Calculated properties

- BaRuO4 in I41/amd: r2SCAN formation enthalpy -1.8 eV per atom
- CoMnCsCl6 in No. 149: MACE-MPA-0 (machine-learned potential) formation enthalpy -1.2 eV per atom